The O 1s core level of Sr3GeO [Pnma] was studied in HSE06 hybrid DFT, where its binding energy relative to the valence band maximum equals 529.04 eV. Within r²SCAN + SOC, W3Se2S4 [P3m1] (remark: The undoped crystal's own electrons and holes change the coefficient by 10 μV/K or more up to 10¹⁹ per cm³ at 900 K, and the second set's often at heavier doping and lower temperature too. Those values hang on the gap, and on giving electrons and holes the same relaxation time. r2SCAN usually makes a gap too narrow. HSE06 gives these bands a gap of 1.06 eV) is found to have a relaxation-time-normalized electrical conductivity of the undoped crystal at 600 K of 0.0029 ×10¹⁸ per Ω m s and a relaxation-time-normalized electrical conductivity of the undoped crystal at 900 K of 0.063 ×10¹⁸ per Ω m s. Within r²SCAN + SOC, hole-type charge carriers in monoclinic AsBi3Se3 [No. 11] (remark: The undoped crystal's own electrons and holes change the coefficient by 10 μV/K or more up to 10¹⁹ per cm³ at 300 K, up to 10²⁰ at 600 K and up to 10²⁰ at 900 K, and the second set's often at heavier doping and lower temperature too. Those values, of which some even have their sign reversed, hang on the gap, and on giving electrons and holes the same relaxation time. r2SCAN usually makes a gap too narrow. HSE06 gives these bands a gap of 0.04 eV) is found to have a maximum power factor divided by relaxation time at room temperature of 9.0 ×10¹⁰ W/(m K² s), a maximum power factor divided by relaxation time at 600 K of 28 ×10¹⁰ W/(m K² s) and a maximum power factor divided by relaxation time at 900 K of 47 ×10¹⁰ W/(m K² s). Within HSE06 + SOC, electrons as charge carriers in orthorhombic ordered Ga0.2Al0.8Sb [No. 44] is found to have a thermoelectric power (TEP) at 600 K with doping of 1e+18 per cubic centimetre of -597 μV K⁻¹, a thermoelectric power (TEP) at 600 K with doping of 1e+19 per cubic centimetre of -401 μV K⁻¹, a thermoelectric power (TEP) at 600 K with doping of 1e+20 per cubic centimetre of -220 μV K⁻¹ and a thermoelectric power (TEP) at 600 K with doping of 1e+21 per cubic centimetre of -88 μV K⁻¹.